DFT results

| Formula | Space group | System | Method | Remark | Result |
|---|---|---|---|---|---|
| monoclinic hafnium dioxide | P2_1/c, no. 14 | Ta incorporated on the Hf sublattice adjacent to Zr incorporated on the Hf sublattice (Ta_Hf–Zr_Hf), charge -1, spin 1, about C1 symmetry, nucleus: O with 1 Zr at 2.15 Å, 2 Hf at 2.15 to 2.23 Å and 1 Ta at 2.20 Å, 2.2 Å from the atom with the most spin | HSE06 | - | isotropic ¹⁷O hyperfine constant A_iso 2.11 MHz; ¹⁷O anisotropic HFCC A_aniso (A∥ = A_iso + 2A_aniso) -2.25 MHz; ¹⁷O nuclear quadrupole coupling e²Qq/h -0.99 MHz; EFG asymmetry parameter η 0.17; spin density integrated over the atom's Voronoi cell 0.083 electrons; s-orbital spin population in the atom's PAW sphere -0.001 electrons |
| α-aluminium oxide | R-3c, no. 167 | La incorporated on the Al sublattice adjacent to Si incorporated on the Al sublattice (La_Al–Si_Al), charge 0, spin 1/2, about C1 symmetry, nucleus: O with 1 Si at 1.72 Å and 3 Al at 1.92 to 2.09 Å, 1.72 Å from the atom with the most spin | r2SCAN on HSE06 geometries | this charge is never the stable one; in a test radical the isotropic part was over 25% off the all-electron value | isotropic ¹⁷O hyperfine constant A_iso -64.3 MHz; ¹⁷O anisotropic HFCC A_aniso (A∥ = A_iso + 2A_aniso) -6.47 MHz |
| monoclinic ZrO2 | P21/c | Cl on O's site next to interstitial F, charge +1, spin 1/2, on the O site with 3 Zr at a mean 2.09 Å, about C1 symmetry, nucleus: O with 3 Zr at 2.04 to 2.14 Å, 2.57 Å from the atom with the most spin | PBEsol on HSE06 geometries | this charge is never the stable one | isotropic ¹⁷O hyperfine constant A_iso -4.30 MHz; ¹⁷O anisotropic HFCC A_aniso (A∥ = A_iso + 2A_aniso) -4.69 MHz; ¹⁷O nuclear quadrupole coupling e²Qq/h -0.68 MHz; spin density integrated over the atom's Voronoi cell 0.028 electrons |